DFT results

IrCl* + H* → Ir* + HCl* on Ir(111); harmonic transition-state theory on rev-vdW-DF2 (remark: this method missed its lab check on barriers; only an estimate, as no saddle converged); log10(kf/s⁻¹) at 200 °C, per site at unit coverages -8.3; log10(kf/s⁻¹) at 300 °C, per site at unit coverages -4.4; log10(kf/s⁻¹) at 400 °C, per site at unit coverages -1.7; 300 °C reverse rate constant per site at unit coverages, log10(k/s⁻¹) 12.4
a-InGaZnO4, O atom (bonded to 2 In and 2 Ga; 3.67 Å from the defect) at interstitial H (charge -1; as H on metal; nearest metals Zn at 1.7 Å, Ga at 1.7 Å, Zn at 2.7 Å, Ga at 3.2 Å and Ga at 3.2 Å); DFT-r2SCAN (remark: such values missed their lab check; a learned potential made the glass; usually not the lowest form at this charge); C_Q (e²qQ/h) of ¹⁷O 2.68 MHz; asymmetry parameter of the nuclear quadrupole interaction 0.09
gas-phase dissociative electron attachment e⁻ + RhCp(CO)(OH2) → Rh(CO)(OH2)⁻ + Cp; PBE0-D3(BJ)//ωB97X-D3(BJ) (remark: not checked against measurements); thermochemical onset at 0 K 1.69 eV
polar orthorhombic (Pca21) ZrO2 with Ge on 9.38% of the cation sites, stress-free, one quasi-random Zr29Ge3O64 cell, single domain, axis 1 the long one and 3 along the polarization as counted from fluorite; DFT-r2SCAN (remark: not checked against measurements; the polar phase is strongly distorted); stiffness matrix element C11 255 GPa; stiffness matrix element C22 367 GPa; stiffness matrix element C33 382 GPa; stiffness matrix element C23 136 GPa; stiffness matrix element C13 84 GPa; stiffness matrix element C12 111 GPa